First-principles data

| Formula | Symmetry | Case | Theory | Remark | Theoretical bandgap energy [eV] | experimental value |
|---|---|---|---|---|---|---|
| ordered In$_{0.5}$Ga$_{0.5}$P$_{0.5}$As$_{0.5}$ | R3m | - | HSE06@PBE | - | 0.74 | - |
| AlNO$_{4}$ | I$\bar{4}$ | (100) facet, 6.9 Å film | PBE0@PBE | - | 5.15 | - |
| Mg$_{2}$O$_{6}$SiTi | R3 | - | GW (G0W0 from PBEsol) | - | 5.70 | - |
| silicon nitride (Si$_{3}$N$_{4}$) | - | slab cut parallel to the (0001) plane, about 7 Å thick | HSE06@PBE | - | 3.35 | - |
| BiNbS$_{2}$Se$_{2}$ | Pm | ultrathin sheet, 3 layers | LDA | doubtful: the gap is so narrow that the bands may be crossed or inverted | 0.04 | - |
| ordered GeAs$_{0.5}$P$_{0.5}$ | - | ultrathin sheet | revPBE | - | 1.59 | - |
| Ti2Cu | I4/mmm | - | WC | - | 0.00 | - |
| scandium tantalate (ScTaO$_{4}$) | Pc | - | HSE06 | - | 4.51 | - |
| Ta$_{2}$TiW$_{3}$ | P2/m | (100) facet, 8.4 Å film | PBEsol | - | 0.00 | - |
| c-boron nitride | - | (110) facet, 12.8 Å film | HSE06@PBE | - | 3.98 | bulk BN (cubic, F-43m): band gap = 6.4 eV |
| cadmoselite (cadmium selenide) | - | - | PBEsol | - | 0.43 | band gap = 1.75 eV (wurtzite, 300 K) |
| Co$_{2}$GeLa | R$\bar{3}$m | - | PBEsol | - | 0.00 | - |
| CCsNS | Pnma | - | r²SCAN | - | 4.76 | - |
| Hf$_{3}$N$_{8}$Sn$_{3}$ | R$\bar{3}$m | - | PBEsol0 | - | 1.92 | - |
| GeHSi$_{3}$ | - | ultrathin sheet | HSE06@PBE | - | 1.15 | - |
| NbReS$_{8}$W$_{2}$ | Pmm2 | - | rev-vdW-DF2 | - | 0.00 | - |